{"formula": "RhH(CO)2···SiH3SiH2Cl product complex formed by gas-phase ligand exchange between RhCl(CO)2 and Si2H6", "case": "total electron spin 0", "xc": "ωB97M-V//ωB97X-D3(BJ)", "remark": "not checked against measurements", "ΔH(298 K) relative to separated reactants [kJ mol⁻¹]": -160.6}
{"formula": "wurtzite AlN with Mg on 25% of the cation sites and Ge on 25% of the cation sites", "case": "stress-free, one quasi-random Al24Mg12Ge12N48 cell, single domain", "xc": "r2SCAN", "remark": "not checked against measurements", "elastic stiffness C11 [GPa]": 334, "elastic stiffness C12 [GPa]": 120, "elastic stiffness C13 [GPa]": 95, "elastic stiffness C33 [GPa]": 326, "elastic stiffness C44 [GPa]": 100}
{"formula": "the gas-phase dissociative ionization e⁻ + Mo(NtBu)Me → MoMe + NtBu⁺ (rearranged) + 2 e⁻", "xc": "ωB97M-V//ωB97X-D3(BJ)", "remark": "not checked against measurements", "thermodynamic energy threshold E_thr at 0 K [eV]": 10.12}
{"formula": "clean copper (111) versus OH-terminated amorphous SiO2 (4.1 OH/nm²)", "case": "initial uptake of HfCl4 after the inhibitor tris(dimethylamino)(methyl)silane (100 Pa; a full layer wherever it stays), precursor pressure of 10 Pa", "xc": "transition-state theory on rev-vdW-DF2//r2SCAN+rVV10 (no better than guessing on published processes)", "remark": "this method missed its lab check on sticking probabilities; first steps on ideal surfaces, not a film's selectivity; one patch of a glass that a learned potential made; the limits are for a further step that takes 1 s or no time; the slab has a lower form; this approach missed its lab check on selectivity; uptake on SiO2 may be too high", "lower limit of the common logarithm of the Cu(111)-to-SiO2 uptake-rate ratio at 150 °C": -2.8, "lower limit of the common logarithm of the Cu(111)-to-SiO2 uptake-rate ratio at 250 °C": -4.5, "lower limit of the common logarithm of the Cu(111)-to-SiO2 uptake-rate ratio at 350 °C": -5.7, "upper bound of log_10(r_Cu(111)/r_SiO2), r = uptake rate, at 150 °C": 6.0, "upper bound of log_10(r_Cu(111)/r_SiO2), r = uptake rate, at 250 °C": 5.6, "upper bound of log_10(r_Cu(111)/r_SiO2), r = uptake rate, at 350 °C": 5.3}
{"formula": "otherwise H-terminated Ge(110)", "case": "reaction Br* + H* → HBr(g) (recombinative desorption) at two bonded surface atoms (Ge-Br and Sn-H), surface cell area 1.36 nm²", "xc": "HSE06-D3(BJ)//r2SCAN+rVV10", "remark": "r2SCAN+rVV10 missed its lab check on barriers", "energy barrier [eV]": 1.77, "reverse reaction barrier relative to the adsorbed product state [eV]": 0.24, "overall activation energy, largest rise from any state to a later one, with desorption included [eV]": 1.91}
{"formula": "the reaction Al(CH3)3* + TiCl4* → Al(CH3)3Cl* + TiCl3* on Al-terminated γ-TiAl(110)", "xc": "harmonic transition-state theory on r2SCAN+rVV10//rev-vdW-DF2", "remark": "the same calculation in rev-vdW-DF2 missed its lab check on barriers; only an estimate, as no saddle converged; the slab's lower magnetic state isn't used; further bonds break past the saddle", "log10 k_fwd (s⁻¹ per site, unit coverages) at 200 °C": -4.1, "log10 k_fwd (s⁻¹ per site, unit coverages) at 300 °C": -1.3, "log10 k_fwd (s⁻¹ per site, unit coverages) at 400 °C": 0.6}
{"formula": "Br⁻ + InBr2(C2H4)⁺ ion-pair channel of gas-phase InBr3(C2H4) under electron impact", "xc": "PBE0-D3(BJ)//ωB97X-D3(BJ)", "remark": "not checked against measurements", "thermodynamic energy threshold E_thr at 0 K [eV]": 7.07}
{"formula": "the gas-phase dissociation Fe(C2Me2)(CO)3⁺ → Fe(C2Me2)(CO)2⁺ + CO", "case": "C2Me2: 2-butyne", "xc": "ωB97M-V//ωB97X-D3(BJ)", "remark": "not checked against measurements; far from the other functionals; a ground state's spin is unsure", "energy change on dissociation at 0 K [eV]": 0.85}
{"formula": "an As dangling bond (backed by one Al, one Ga and one In) near the interface of Al2O3 on As-terminated In0.5Ga0.5As(001)", "case": "1.1 Å into the In0.5Ga0.5As from interface 1, the upper As-terminated (001) face of In0.5Ga0.5As against Al2O3", "xc": "HSE06", "remark": "one site in one model", "integrated spin density in charge state -1 [μ_B]": 0.00, "shortest bond distance from the As atom, to a neighbouring Ga, charge state -1 [Å]": 2.386, "net atomic charge on the As atom from IAO population analysis, charge state -1 [e]": -0.37}
{"formula": "free-standing slab model of the anatase (I41/amd) TiO2 (100) surface containing 8 cation layers", "case": "2×1 cell, with 2 × (O replaced by 2 F) on each face per 72 Å² cell", "xc": "one-shot HSE06 on r2SCAN+rVV10 orbitals and geometries", "remark": "not checked against measurements; these methods wrongly put other TiO2 phases below rutile", "energy relative to the bulk rutile (P42/mnm) phase and free HF and H2O at 0 K [meV per cation]": -89.6, "bulk transformation energy from rutile (P42/mnm) to the polymorph from which the slab was cut [meV per cation]": -90.5}
{"formula": "4-atom Ta cluster on the bare TaC(100) surface", "case": "lowest-energy structure found, unreacted with the surface", "xc": "PBEsol", "remark": "the same calculation in r2SCAN+rVV10 missed its lab check", "binding energy per atom relative to isolated adatoms (positive = bound) [eV]": 1.88, "E_form per atom (vs. bulk metal) [eV]": 1.27, "average binding energy per atom of the supported cluster, free-atom reference (positive = bound) [eV]": 7.66, "energy to split into supported clusters of 2 and 2 atoms [eV]": 3.17}
{"formula": "Ti + Sb system (two neutral atoms in free space)", "case": "spin-polarized (unrestricted), lowest state found", "xc": "scalar-relativistic r2SCAN", "⟨S²⟩ value at R = 1.2 Å": 3.80, "⟨S²⟩ value at R = 1.3 Å": 3.79, "⟨S²⟩ value at R = 1.4 Å": 3.79, "⟨S²⟩ value at R = 1.5 Å": 3.77, "⟨S²⟩ value at R = 1.6 Å": 3.78, "⟨S²⟩ value at R = 1.8 Å": 3.79}
{"formula": "gaseous Mo(EtCp)2⁻", "case": "doublet, anion of: bis(ethylcyclopentadienyl)molybdenum", "xc": "ωB97X-D3(BJ)", "zero-point energy [eV]": 7.570}
{"formula": "aluminum", "sg": "Fm-3m, no. 225", "case": "cleavage along a (111) plane decorated with H interstitials, 3.63 H atoms/nm² (1 per 4 primitive surface cells), charge-neutral supercell, cleaved between atomic layers 2.30 Å apart", "xc": "r2SCAN", "remark": "not checked against measurements", "relaxed work of separation W_sep (both surfaces combined) [J/m2]": 1.522}
{"formula": "unsupported 6-cation-layer (100) slab cleaved from ferroelectric o-ZrO2 (Pca21)", "case": "Al-doped in the outermost cation plane, 2 Zr replaced and 1 O removed per 1×2 cell of 51 Å², no adsorbates, polar axis c", "xc": "r2SCAN+rVV10", "remark": "this method missed its lab check; includes the doped film's leaving its phase with the dopants in the middle", "Al segregation energy with respect to the middle of the slab (negative values favor segregation) [eV per Al]": -0.675}
{"formula": "hydroxylated (101) face of α-cristobalite SiO2 with 4.9 OH nm⁻² present as single silanols", "case": "band of the symmetric N-H stretch of NH2 bonded to Hf (one mode per cell) at the reacting site after the step O-HfCl3* + NH3 → O-HfCl2(NH2)* + HCl (earlier: HfCl4 binds at O-H and loses Cl as HCl), 1.6 nm² supercell", "xc": "rev-vdW-DF2", "remark": "not checked against measurements; the product may have lower forms", "I_IR per cell (E ⊥ surface) [km/mol]": 1.5}
{"formula": "gas-phase dissociation MoCl3(OiPr)⁻ → MoCl2(OiPr) + Cl⁻", "xc": "ωB97M-V//ωB97X-D3(BJ)", "remark": "not checked against measurements", "energy change on dissociation at 0 K [eV]": 2.22}
{"formula": "clean TiN(100)", "case": "reaction HfCl4 → HfCl3* + Cl* at a full inhibitor layer of aniline (bound by aniline → C6H6N* + ½ H2; 4.5 per nm²), less one molecule per cell,, 1.78 nm² surface unit cell", "xc": "rev-vdW-DF2//r2SCAN+rVV10", "remark": "not checked against measurements; from a constrained structure, not a true saddle; the top may be a constrained point on the way into the layer", "energy of the transition state with respect to the separated reactants [eV]": -0.03, "E_TS(inhibited) − E_TS(uninhibited), each at its best site [eV]": 1.64}
{"formula": "polar orthorhombic (Pca21) ZrO2 with Y on 6.25% of the cation sites and compensating vacancies on 1.56% of the O sites, with the dopants filling adjacent cation planes in turn, normal to the polar phase's c axis", "case": "stress-free, Zr30Y2O63 cell, uniform polarization reversal with oxygen crossing the cation planes, through Pbcm", "xc": "LDA", "remark": "not checked against measurements", "polarization switching barrier [meV per formula unit]": 143.9, "ΔE between final and initial polarization states, E_final − E_initial, with dopants kept on their original sites [meV per formula unit]": -0.1, "ferroelectric polarization P_s along c, half of the total reversal 2P_s [μC/cm2]": 72.2}
{"formula": "clean a-InGaZnO4 slab", "case": "C atom (in CH3; bonded to 3 H, and to In of the surface) of reacted AlMe3 (split into C2H6Al (on O and Zn) and CH3 (on In)), adsorbate coverage of 0.86 per nm²", "xc": "r2SCAN+rVV10", "remark": "one small patch, and a learned potential made the glass; other products may be lower", "C-H bond distance [Å]": 1.09, "length of the C-In bond to the substrate [Å]": 2.16, "z coordinate relative to the highest non-hydrogen atom of the slab without adsorbate [Å]": 1.0}
{"formula": "asymmetrical 35° grain boundary (7 -9 2 13)/(-5 -1 6 17) of hcp Ru", "xc": "PBEsol", "remark": "not checked against measurements", "specific grain boundary energy [J/m2]": 2.34}
{"formula": "amorphous Al2O3 on amorphous InGaZnO4", "case": "O atom (bonded to 1 H at 0.98 Å, 1 Ga at 1.91 Å and 1 Zn at 1.92 Å; bonded to the added H; 1.7 Å into the amorphous InGaZnO4 from the interface) at an O vacancy with added 2 H (charge +4; 1.8 Å into the amorphous InGaZnO4 from the interface) in a stack", "xc": "r2SCAN ΔSCF on HSE06 geometries", "remark": "atoms' shifts narrowly missed their lab check; one small model of the interface; includes a wider rearrangement of the stack; atoms move off their sites; the passivant doesn't stay bonded at the defect; the defect has rebonded away from its first site", "O 1s CLS vs. the same atom with the defect absent [eV]": 3.36}
{"formula": "pyridine adsorbed on bare Si0.5Ge0.5(100), with buckled dimers (p(2×2))", "case": "undissociated, 0.82 molecules/nm²", "xc": "r2SCAN+rVV10", "remark": "one random arrangement of the alloy", "surface distortion energy [eV]": 0.26, "molecular deformation energy on adsorption [eV]": 0.05, "interaction energy of the deformed adsorbate and surface [eV]": -2.26, "nonlocal dispersion contribution to the adsorption energy [eV]": -0.31}
{"formula": "reaction Ti(CH3)* → Ti* + CH3* on Si-terminated TiSi(210) (axes b < c < a)", "xc": "optB88-vdW//rev-vdW-DF2", "remark": "this method puts whole depositions too far uphill", "reaction energy for separately adsorbed reactants and products [eV]": 0.74}
{"formula": "fivefold-coordinated site on the α-AlF3 (01-12) surface", "case": "reaction Al* + 3 F* + 2 pyridine(g) → Al vacancy + AlF3(py)2(g) (py = pyridine) at a top Al atom (originally bonded to 5 F), surface unit cell of 1.92 nm²", "xc": "HSE06-D3(BJ)//r2SCAN+rVV10", "remark": "not checked against measurements", "energy of the overall reaction per atom removed [eV]": 2.50}
{"formula": "V_O near the a-Al2O3/a-In3GaZn2O8 interface", "case": "0.4 Å into the amorphous In3GaZn2O8 from interface 1, total charge 0, reaction: the O vacancy + H2 → 2 H on its cations", "xc": "HISS + transition-state theory with a kT/h prefactor", "remark": "one path at one site in one model; not checked against measurements", "lg(k_f/s⁻¹), ZPE-corrected, at 125 °C": 2.1, "lg(k_f/s⁻¹), ZPE-corrected, at 400 °C": 6.7, "log10 k_r (s⁻¹, ZPE-corrected, T = 125 °C)": -6.8, "log10 k_r (s⁻¹, ZPE-corrected, T = 400 °C)": 1.5}
{"formula": "scandium-doped wurtzite AlN (25% of cation sites) with dopants only in alternate basal planes", "case": "fully relaxed Al36Sc12N48 supercell, single-domain", "xc": "r2SCAN", "piezoelectric modulus e33 [C/m²]": 1.80, "piezoelectric modulus e31 [C/m²]": -0.60, "piezoelectric modulus e15 [C/m²]": -0.29, "effective piezoelectric stress coefficient e31,f of a clamped film [C/m²]": -1.42}
{"formula": "Cu2O(100) surface bearing 5.6 bridging OH groups per nm², representing the native oxide of copper", "case": "reaction [C2H3O2]* + Hf(NMe2)4 → NMe2* + [C2H3O2]Hf(NMe2)3* (Hf(NMe2)4 = tetrakis(dimethylamido)hafnium) at a full inhibitor layer of acetic acid (bound by AcOH + OH* → C2H3O2* + H2O; 5.6 per nm²), 1.43 nm² surface unit cell, gas-phase pressure of 10 Pa", "xc": "transition-state theory on optB88-vdW//r2SCAN+rVV10", "remark": "not checked against measurements; an unconfirmed saddle; in the adsorbed product the ligand only bridges to the surface; the product can fall back, so it assumes a further step that takes 1 s; with estimated vibrations", "log10(net TOF / s⁻¹) at 150 °C, without competing reactions": -18.9, "log10(net TOF / s⁻¹) at 250 °C, without competing reactions": -19.0, "log10(net TOF / s⁻¹) at 350 °C, without competing reactions": -19.1}
{"formula": "gas-phase reaction BMe2(NEt2) → BHMe2 + EtN=CHMe", "xc": "transition-state theory on ωB97M(2)//PBE0-D3(BJ)", "remark": "not checked against measurements", "log10(k∞/s⁻¹) at 200 °C": -12.8, "log10(k∞/s⁻¹) at 300 °C": -8.2, "log10(k∞/s⁻¹) at 400 °C": -4.9}
{"formula": "a-In–Ga–Zn–O with cation ratio In:Ga:Zn = 2:1:3", "case": "Zn atom (bonded to 4 O and 1 H; to 4 O without the defect; 1.99 Å from the defect) at interstitial H (charge -1; as H on metal; nearest metals Ga at 1.7 Å, Zn at 2.0 Å, Zn at 2.4 Å, Zn at 2.8 Å and Zn at 3.2 Å)", "xc": "r2SCAN", "remark": "not checked against measurements; a learned potential made the glass; usually not the lowest form at this charge; without the cell's charged background, about 0.2 eV higher per unit of positive charge; with the core hole its sign may differ", "Zn 1s binding energy shift without final-state effects, relative to the Zn average in the defect-free film [eV]": -0.22, "initial-state chemical shift of the Zn 1s XPS binding energy from the same atom's defect-free value [eV]": -0.07}
{"formula": "NO adsorbed on Ir(111)-(2×2)-O with 0.25 ML O in fcc hollows", "case": "undissociated, 0.98 molecules/nm²", "xc": "vdW-DF2", "remark": "not checked against measurements", "E_ad (negative values indicate attraction to the surface) [eV]": -1.72}
{"formula": "attack of HF2⁻(aq) that breaks the Ti–O bond of Ti(OH)3-OSi(OH)3 (a cluster representing titanium silicate)", "case": "with 3 extra explicit water molecules and 1 M etchant, route where the new group first attaches to the metal", "xc": "ωB97M-V/C-PCM//B3LYP-D4", "remark": "this method missed its lab check; the metal has fewer neighbors than in many solids, so may react far more easily than its film; the metal may hold too few waters; ωB97M-V's barriers on metals are below measured ones; forms with a further bridge, which can be much lower, were left out", "Gibbs free energy barrier at 25 °C (largest rise from the reactants or any preceding minimum) [kJ mol⁻¹]": 53.0, "per-bond log10 TST rate (rate in s⁻¹) for 1 M etchant at T = 25 °C": 3.5}